Calculated properties

With HSE06-D3(BJ)//r2SCAN+rVV10, we obtain for the etch step (*O)2Si(OH)2 + HF(g) + H2O(g) → (*O)SiF(OH)2 + *OH + H2O(g) (HF breaking the Si-O back bond, with H2O as the proton's relay) on SiO2(0001) (α-quartz) with a surface hydroxyl density of 9.7 nm⁻² in the form of geminal silanols (surface unit cell of 1.44 nm²) (remark: r2SCAN+rVV10 missed its lab check on barriers) an Ea from the adsorbed state of 1.57 eV, a TS energy relative to separated reactants of 0.56 eV and a reverse activation energy from the adsorbed products of 0.58 eV.
Calculations on the reaction Si-H* + BCl3 → Si-BCl2* + HCl (ligand exchange on a hydrogen-ended surface) on Si(100) (2×1) surface with two H per dimer, one on each dimer atom (surface cell area 1.18 nm²) with HSE06-D3(BJ)//r2SCAN+rVV10 (remark: not checked against measurements) yield an Ea from the adsorbed state of 1.46 eV, a transition state energy with respect to the isolated reactants of 1.10 eV, a reverse activation energy from the adsorbed products of 0.87 eV and an overall energy barrier including desorption (largest rise from any state to a later one) of 1.46 eV.